formula & symmetry & theory & cell volume per atom [A^3/atom] \\
\hline
Na3Ag3CoCl8 & #166 & r2SCAN+U & 22.7 \\
NaTlTeF6 & P-31c & r²SCAN & 19.5 \\
Pd4Pt5Zn & #123 & r²SCAN & 14.9 \\
RbTbTe4 & #125 & r2SCAN+rVV10 & 35.1 \\
Pd2Ag2Zn & #139 & r²SCAN & 15.4 \\
Mg4Mn9O13 & #160 & r2SCAN+U & 10.5 \\
Ag6Ga5Al & #12 & r²SCAN & 17.0 \\
VNiIr6 & #69 & r²SCAN & 13.6 \\